Computed values

Crystal	Space group	Theory	Remark	Theoretical VBM–CBM gap [eV]
lithium monoarsenide	P21/c	HSE	-	0.99
Li2BaSiTe4	I-42m	r2SCAN+rVV10	-	0.97
Na5InCl8	Cmmm	G0W0 with spin-orbit coupling	-	7.15
alumotantite (aluminum tantalate)	-	HSE	-	4.99
tellurium disulfide	R-3m	HSE	-	0.78
YSc3O6	Ia-3	HSE	-	5.41
BaMg3TiN4	P-1	r²SCAN	-	1.91
V2Cu3Sb4	P63/mmc	r²SCAN	-	0.00
Sm2PdO4	P21/c	HSE	4f levels left out	1.66
ZnPdTeO6	P-31c	HSE	-	3.26
NdCI	C2/m	HSE	4f levels left out	0.00
Ba4Hf3O10	I4/mmm	HSE	-	5.18
La2MgMnO6	R-3	HSE	-	4.17
ZrAsS	Immm	HSE06+D3	-	0.00
SiICl2	P21/c	HSE	-	4.64
benitoite-type BaSi4O9	-	HSE	-	6.24